First-principles data

Calculations on a Ga atom (neighbours O at 1.85, 1.87, 1.92, 2.01 and 2.07 Å; nearest metal Ga at 2.80 Å; 5.24 Å from the defect) at an O vacancy (charge +1; the missing O was bonded to 2 In, 1 Ga and 1 Zn; nearest metals In at 2.0 Å, In at 2.0 Å, Ga at 2.2 Å, Zn at 2.5 Å and Zn at 3.6 Å) in amorphous multicomponent oxide with In, Ga and Zn cations in a mole ratio of 1:3:2 with LAK on r2SCAN geometries (remark: not checked against measurements; a learned potential made the glass; the isotropic part lacks core polarization; this form is never the stable one in HSE06) yield an isotropic ⁶⁹Ga hyperfine coupling of 45.5 MHz, a principal ⁶⁹Ga hyperfine value (smallest in size) of 43.6 MHz, a principal ⁶⁹Ga hyperfine value (middle in size) of 43.9 MHz and a principal ⁶⁹Ga hyperfine value (largest in size) of 48.9 MHz.
Calculations on F adatom on clean Al(111) (coverage 0.91 per nm²) with RPA@PBEsol//r2SCAN+rVV10 (remark: not checked against measurements) yield an adsorption energy (negative if bound) of -4.66 eV.
Calculations on gaseous HfF3(C2H4) (name: (ethylene)trifluorohafnium) with ωB97M-V//ωB97X-D3(BJ) (remark: not checked against measurements) yield an adiabatic electron affinity of 1.91 eV.
With HSE06, we obtain for an O atom (bonded to 4 Zr at 2.02 to 2.82 Å; 5.7 Å into the amorphous ZrO2 from the interface) in a stack of a-ZrO2/a-Al2O3 stack (remark: one small model of the interface) an intrinsic-atomic-orbital (IAO) charge of O (ground state) of -0.80 e.
Calculations on rhodium in an interstitial position in 4H-silicon carbide (net spin 1 μB at charge +2 and 2 μB at charge +1) with HSE06 (remark: the spin is unsure; the carrier changes its orbital on the way; such barriers missed their lab check, and real ones can be far lower) yield a Marcus capture barrier (electron capture at charge +2) of 1.43 eV and a Marcus capture barrier (hole capture at charge +1) of 0.27 eV.
With PBEsol, we obtain for orthorhombic NaAuIn2 in Cmcm (r2SCAN structure, axes a < c < b) a ballistic conductance per area (across the (111) plane) of 0.460 ×10¹⁵ S/m².
With scalar-relativistic MP2, we obtain for the Cu–Os pair (neutral atoms, isolated) (lowest electronic state found, spin-unrestricted) (remark: less sure, as one determinant describes the pair poorly; unlike r2SCAN's) a net number of unpaired spins (1.6 Å apart) of 5.
With ωB97M-V//ωB97X-D3(BJ), we obtain for the gas-phase dissociation ZnMe(OMe)⁻ → ZnMe⁻ + OCH3 (remark: not checked against measurements; the ion is at best metastable) a dissociation energy at 0 K of 2.69 eV.